DFT results

crystal; case; theory; remark; quadrupole coupling C_Q of ²H [MHz]; field-gradient asymmetry η
amorphous InGaZnO₄ with a low mass density of 5.53 g cm⁻³; "H atom (neighbours Ga at 1.67 Å (which has 3 O), Zn at 1.77 Å (3 O); nearest O at 2.67 and 2.74 Å) at an O vacancy holding two H (charge +2; as one H on metal and a hydroxyl; the missing O was bonded to 2 In, 1 Ga and 1 Zn; nearest metals Ga at 1.7 Å, Zn at 2.0 Å, In at 2.6 Å, In at 2.9 Å and Ga at 3.1 Å)"; HSE06 on r²SCAN geometries; "such values missed their lab check, which had only other elements; a learned potential made the glass"; 0.077; 0.08